We ran r2SCAN on PbZnSe2 (P3m1) (at 2 GPa) and found that its directionally averaged hole effective mass (harmonic mean) is 0.438 m_0.
When RuSb4 (P-1) is calculated with PBEsol, the ρ_calc is 7.765 g cm⁻³, the mean NN distance is 2.631 angstrom, the unit cell dimension a is 5.667 angstrom, the unit-cell edge length b is 8.144 angstrom, the length of lattice vector c is 8.876 angstrom and the mean distance d_avg of the 4 nearest atoms from the Sb site is 2.777 angstrom.
When InAl (R-3m) is calculated with PBEsol+D3, the DOS near EF (about ±0.2 eV) is 0.447 states/eV per atom and the average vF is 13.48 10⁵ m/s.
We ran PBE on cubic Ba2BiTaO6 (+1.5% uniaxial strain along [001], other dimensions held) and found that its effective mass of electrons is 0.65 m_0.
When Na2CuF4 (P21/c) (+1% uniaxial strain along [010]) is calculated with SCAN (remark: doubtful), the effective mass of electrons is 6.04 m_0.
We ran r²SCAN+D3(BJ) on TiMoS4 (P-6m2) and found that its ρ_calc is 4.079 g cm⁻³, its mean NN distance is 2.413 angstrom, its unit cell dimension a is 3.243 angstrom, its length of lattice vector c is 12.16 angstrom and its mean distance d_avg of the 6 nearest atoms from the Ti site is 2.408 angstrom.
When MoPC (Pmm2) is calculated with PBE, the DOS near EF (about ±0.2 eV) is 0.496 states/eV per atom.
We ran PBE+U on spinel MnFe2O4 and found that its unit cell dimension a is 8.626 angstrom. When it is measured, a = 8.499 Å (jacobsite, spinel, 298 K, X-ray diffraction).
We ran SCAN on In4Al2P5Sb (Pm) and found that its directionally averaged hole effective mass (harmonic mean) is 0.216 m_0.
We ran vdW-DF-C09 on Ru5Pt3 (P-6m2) (+2% biaxial strain in the (0001) plane) and found that its DOS near EF (about ±0.2 eV) is 1.177 states/eV per atom.
When Zr2CSn MAX phase (P63/mmc) (-0.8% uniaxial strain along [11-20]) is calculated with r2SCAN, the theoretical band gap is 0.0 eV.
We ran MACE-MPA-0 (machine-learned potential) on HfZrNb2O8 (P2) and found that its ΔEf is -3.1 eV per atom.